DFT results

Compound & Space group & Theory & Result \\
\hline
Sr2Mg3Ag2 & C2/m & MS0 & density of states N(E) averaged over approximately E_F ± 0.4 eV 0.525 states/eV per atom \\
Mg3CdTe4 & Pm-3m, cubic & LDA & density of states N(E) averaged over approximately E_F ± 0.4 eV 0.250 states/eV per atom; ΔE_mix vs. Fm-3m CdTe and Fm-3m MgTe 6.641 meV/atom \\
HfZrC2 & P-3m1, trigonal & optB88-vdW & density of states N(E) averaged over approximately E_F ± 0.4 eV 0.153 states/eV per atom \\
TiAlPt10P2 & I4/mmm, tetragonal & PBEsol & density of states N(E) averaged over approximately E_F ± 0.4 eV 0.435 states/eV per atom; ΔE_mix vs. P4/mmm TiPt5P and P4/mmm AlPt5P 0.392 meV/atom \\